Simulation summary

- InAl3C3 in P-6m2, Pb substituting for In, 1 in 4: GGA-PBEsol N(E) within ~0.4 eV of E_F 0.278 states/eV per atom
- AgAlSb₄O₁₂ in P2/m, no. 10, Sn_Sb (site 2 of 2), 12.5% Sn: LDA N(E) within ~0.4 eV of E_F 0.135 states/eV per atom